Calculations on a two-atom system of uncharged F and Hg in free space (lowest state found, impact parameter b = 0, vs. E_cm) with scalar-relativistic ωB97M-V (remark: not checked against measurements) yield a minimum internuclear distance at a collision energy of 1000 eV of 0.516 Å and a minimum internuclear distance at a collision energy of 3000 eV of 0.3503 Å. With scalar-relativistic ωB97M-V, we obtain for a two-atom system of uncharged Cl and K in free space (lowest state found, impact parameter b = 0, vs. E_cm) (remark: not checked against measurements) a minimum internuclear distance at a collision energy of 1 eV of 1.849 Å, a minimum internuclear distance at a collision energy of 3 eV of 1.766 Å, a minimum internuclear distance at a collision energy of 10 eV of 1.575 Å, a minimum internuclear distance at a collision energy of 30 eV of 1.283 Å, a minimum internuclear distance at a collision energy of 100 eV of 0.969 Å and a minimum internuclear distance at a collision energy of 300 eV of 0.711 Å. With scalar-relativistic LDA, we obtain for a two-atom system of uncharged Na and Ca in free space (lowest state found, impact parameter b = 0, vs. E_cm) (remark: not checked against measurements) a minimum internuclear distance at a collision energy of 1 eV of 2.367 Å, a minimum internuclear distance at a collision energy of 3 eV of 1.916 Å, a minimum internuclear distance at a collision energy of 10 eV of 1.499 Å, a minimum internuclear distance at a collision energy of 30 eV of 1.193 Å, a minimum internuclear distance at a collision energy of 100 eV of 0.856 Å and a minimum internuclear distance at a collision energy of 300 eV of 0.607 Å. With scalar-relativistic CCSD(T), we obtain for a two-atom system of uncharged Be and Mg in free space (lowest state found, impact parameter b = 0, vs. E_cm) (remark: not checked against measurements) a minimum internuclear distance at a collision energy of 1 eV of 2.143 Å, a minimum internuclear distance at a collision energy of 3 eV of 1.799 Å, a minimum internuclear distance at a collision energy of 100 eV of 0.604 Å, a minimum internuclear distance at a collision energy of 300 eV of 0.4054 Å, a minimum internuclear distance at a collision energy of 1000 eV of 0.2193 Å and a minimum internuclear distance at a collision energy of 3000 eV of 0.117 Å. With scalar-relativistic r²SCAN, we obtain for a two-atom system of uncharged Mo and Te in free space (lowest state found, impact parameter b = 0, vs. E_cm) (remark: not checked against measurements) a minimum internuclear distance at a collision energy of 1 eV of 2.009 Å, a minimum internuclear distance at a collision energy of 3 eV of 1.925 Å, a minimum internuclear distance at a collision energy of 10 eV of 1.756 Å, a minimum internuclear distance at a collision energy of 30 eV of 1.534 Å, a minimum internuclear distance at a collision energy of 100 eV of 1.236 Å and a minimum internuclear distance at a collision energy of 300 eV of 0.963 Å. With scalar-relativistic PBE0, we obtain for a two-atom system of uncharged Br and Mo in free space (lowest state found, impact parameter b = 0, vs. E_cm) (remark: not checked against measurements) a minimum internuclear distance at a collision energy of 1000 eV of 0.633 Å and a minimum internuclear distance at a collision energy of 3000 eV of 0.4561 Å. With scalar-relativistic LDA, we obtain for a two-atom system of uncharged Li and Te in free space (lowest state found, impact parameter b = 0, vs. E_cm) (remark: not checked against measurements) a minimum internuclear distance at a collision energy of 1000 eV of 0.3365 Å and a minimum internuclear distance at a collision energy of 3000 eV of 0.204 Å. Calculations on a two-atom system of uncharged K and Pb in free space (lowest state found, impact parameter b = 0, vs. E_cm) with scalar-relativistic PBE0 (remark: not checked against measurements) yield a minimum internuclear distance at a collision energy of 300 eV of 0.890 Å, a minimum internuclear distance at a collision energy of 1000 eV of 0.641 Å and a minimum internuclear distance at a collision energy of 3000 eV of 0.4486 Å.